DFT results

Calculations on one NO molecule in amorphous SiOCN with 11% H (modelled as Si40O40N18C10H14) (at one cell's bottleneck, in a ring of 7 Si, 2 N and 5 O atoms, centred 1.8 Å from the nearest atom of the undisturbed glass, closest contact N to O 2.40 Å) with PBE0-D3(BJ) on r2SCAN+rVV10 geometries (remark: not checked against measurements; the glass is a bond-switching model; the search can miss sites where the gas takes an electron or reacts) yield a bottleneck energy of the easiest permeation path through the glass, relative to the permeant in vacuum of 1.71 eV and a diffusion energy barrier ΔE<sub>diff</sub> (top of the easiest pathway through the glass, with the lowest-energy site as zero) of 2.03 eV.

Calculations on one HF molecule in organosilicate glass (SiCOH) with one methyl group to three Si (modelled as Si30C10O55H30) (at one cell's bottleneck, centred 1.83 Å from the nearest atom of the undisturbed glass, closest contact F to H 2.10 Å) with PBE0-D3(BJ) on r2SCAN+rVV10 geometries (remark: not checked against measurements; the glass is a bond-switching model; the gas only turns or shifts at the saddle; a lower path may be missing) yield a bottleneck energy of the easiest permeation path through the glass, relative to the permeant in vacuum of -0.02 eV and a diffusion energy barrier ΔE<sub>diff</sub> (top of the easiest pathway through the glass, with the lowest-energy site as zero) of 0.42 eV.

With r2SCAN+rVV10, we obtain for one Ar atom in a-C:H with a hydrogen content of 36 at.% (simulation cell C<sub>96</sub>H<sub>54</sub>) (closest guest–host pair Ar···H at 2.04 Å, in one cell's bottleneck centred 1.6 Å from the nearest atom of the glass without the guest) (remark: not checked against measurements; the glass is a bond-switching model) a bottleneck energy of the easiest permeation path through the glass, relative to the permeant in vacuum of 2.32 eV, a diffusion energy barrier ΔE<sub>diff</sub> (top of the easiest pathway through the glass, with the lowest-energy site as zero) of 2.36 eV and a ZPE correction to the activation energy of permeation of 0.03 eV.

With r2SCAN on r2SCAN+rVV10 geometries, we obtain for one NO molecule in OSG network (SiCOH) of composition Si<sub>32</sub>C<sub>16</sub>O<sub>48</sub>H<sub>32</sub> whose bridging units are 25% CH<sub>2</sub> (bottleneck site of one cell, centred 2.06 Å from the nearest atom of the original gas-free glass, encircled by 7 Si, 1 C and 6 O ring atoms, nearest contact oxygen to hydrogen at 2.13 Å) (remark: not checked against measurements; the glass is a bond-switching model; the search can miss sites where the gas takes an electron or reacts) a bottleneck energy of the easiest permeation path through the glass, relative to the permeant in vacuum of 1.00 eV and a diffusion energy barrier ΔE<sub>diff</sub> (top of the easiest pathway through the glass, with the lowest-energy site as zero) of 1.14 eV.

Calculations on one HF molecule in hydrogenated a-SiCN containing 21 atom % H (Si<sub>46</sub>N<sub>32</sub>C<sub>26</sub>H<sub>28</sub> supercell) (one simulation cell's bottleneck, Si9C4N5 ring, centered 1.35 Å from the closest atom of the pristine glass, closest contact H···H = 1.80 Å) with r2SCAN+rVV10 (remark: not checked against measurements; the glass is a bond-switching model; for the intact gas, which may also react with the glass) yield a bottleneck energy of the easiest permeation path through the glass, relative to the permeant in vacuum of 0.89 eV, a diffusion energy barrier ΔE<sub>diff</sub> (top of the easiest pathway through the glass, with the lowest-energy site as zero) of 1.67 eV and a ZPE correction to the activation energy of permeation of 0.07 eV.

With rev-vdW-DF2 on r2SCAN+rVV10 geometries, we obtain for one Ar atom in organosilicate glass (SiCOH) with two methyl groups to three Si (modelled as Si27C18O45H54) (at one cell's bottleneck, centred 1.54 Å from the nearest atom of the undisturbed glass, closest contact Ar to H 2.60 Å) (remark: not checked against measurements; the glass is a bond-switching model) a bottleneck energy of the easiest permeation path through the glass, relative to the permeant in vacuum of 0.35 eV and a diffusion energy barrier ΔE<sub>diff</sub> (top of the easiest pathway through the glass, with the lowest-energy site as zero) of 0.58 eV.

With PBE0-D3(BJ) on r2SCAN+rVV10 geometries, we obtain for one Ar atom in fluorosilicate glass (SiOF) with 7 atomic percent fluorine (model composition Si<sub>36</sub>F<sub>8</sub>O<sub>68</sub>) (closest guest–host pair Ar···F at 2.76 Å, in one cell's bottleneck centred 2.44 Å from the nearest atom of the glass without the guest) (remark: not checked against measurements; the glass is a bond-switching model) a bottleneck energy of the easiest permeation path through the glass, relative to the permeant in vacuum of 0.34 eV and a diffusion energy barrier ΔE<sub>diff</sub> (top of the easiest pathway through the glass, with the lowest-energy site as zero) of 0.57 eV.

Calculations on one N2 molecule in HfSiO<sub>4</sub> with an amorphous structure (single-cell bottleneck in a ring containing 2 hafnium, 6 silicon and 8 oxygen atoms, center-to-nearest-atom distance 1.5 Å in the pristine glass, closest approach 2.46 Å between N and O) with rev-vdW-DF2 on r2SCAN+rVV10 geometries (remark: not checked against measurements; a learned potential made the glass; bonds of the glass change) yield a bottleneck energy of the easiest permeation path through the glass, relative to the permeant in vacuum of 1.16 eV and a diffusion energy barrier ΔE<sub>diff</sub> (top of the easiest pathway through the glass, with the lowest-energy site as zero) of 1.44 eV.